First-principles data

MACE-MPA-0 (machine-learned potential) predicts that AsB$_{3}$In$_{3}$P$_{5}$ (No. 156) (-2% [0001] uniaxial strain) has a strain energy of 3.295 meV atom⁻¹ and an applied uniaxial stress (σ > 0 for tension) of -2.846 GPa.

optB88-vdW gives ordered W$_{0.25}$Mo$_{0.75}$S$_{2}$ (No. 44) ((010) biaxial strain, ε = -0.5%) a strain energy of 0.768 meV atom⁻¹ and an avg. in-plane stress (+ = tension) of -1.336 GPa.

EAM (force field) predicts that Fe$_{9}$PdPt$_{2}$ (No. 123) ((100) biaxial strain, ε = +1.5%) has a strain energy of 1.032 meV atom⁻¹ and an avg. in-plane stress (+ = tension) of 0.679 GPa.

LDA gives Mg$_{2}$O$_{3}$Zn (No. 139) (+1.6% [100] uniaxial strain) a strain energy of 2.135 meV atom⁻¹ and an applied uniaxial stress (σ > 0 for tension) of 4.591 GPa.